First-principles data

r2SCAN+rVV10 predicts that the 121Sb Mössbauer spectrum of Y8Sb4AsSe3 in R-3m has a mean isomer shift δ with respect to InSb of 1.65 mm/s.

r2SCAN+rVV10 predicts that the 121Sb Mössbauer resonance in Sb4As3Se in Pm, no. 6 has a mean isomer shift δ with respect to InSb of -4.09 mm/s.

r2SCAN+rVV10 gives the 121Sb Mössbauer resonance in Sr2YPd3Sb4 in P-4m2, no. 115 a mean isomer shift δ with respect to InSb of 0.44 mm/s.

r2SCAN+rVV10 gives the 121Sb Mössbauer resonance in Ba2Ag4GeSb3 in P-4m2, no. 115 a mean isomer shift δ with respect to InSb of 0.57 mm/s.

r2SCAN+rVV10 predicts that the 121Sb Mössbauer resonance in Y2PdSb2 in P6_3mc, no. 186 has a mean isomer shift δ with respect to InSb of 1.80 mm/s.

r2SCAN+rVV10 gives the 121Sb Mössbauer resonance in Mn7Sb10O18Br8 in P-1, no. 2 a mean isomer shift δ with respect to InSb of -4.09 mm/s.

r2SCAN predicts that the 121Sb Mössbauer resonance in Ba2Rh4SnSb3 in P-4m2, no. 115 has a mean isomer shift δ with respect to InSb of 1.29 mm/s.

r2SCAN gives the 121Sb Mössbauer resonance in LaPt2Sb2 in P2_1/m, no. 11 a mean isomer shift δ with respect to InSb of 0.83 mm/s.